Calculated properties

F₂/Si(111):CH₃, with each top-layer Si bonded to a single CH₃, coverage 0.87 per nm², reacted: split into CH3F (with CH3 from the surface, unbound) and F (on Si), 1 F-F bond opened
functional: r²SCAN+rVV10
nonlocal correlation contribution to the adsorption energy (dispersion): -0.01 eV